Task: estimate the HSE result for Al₂CO (P4̄m2) (under biaxial strain of -2% in the (001) plane).
Answer: calculated E_gap 1.6 eV